compound  method  remark  step-descent barrier by hopping, from the upper step edge [eV]  saddle-point energy for hopping down the step relative to the terrace-diffusion saddle point [eV]
single Co adatom at an A step (with a square microfacet) of Zr(0001)  GGA-PBEsol  the same calculation in r2SCAN+rVV10 missed its lab check on barriers; relaxed in another spin state, of nearly the same energy; functionals disagree on its spin  0.315  -0.145